crystal & symmetry & functional & total magnetic moment per atom [μ_B/atom] \\
\hline
orthorhombic Pb2CsCl5 & Cmmm & r²SCAN+rVV10 & 0.0 \\
orthorhombic In4Sc2N & Amm2 & DFT (r2SCAN) & 0.0 \\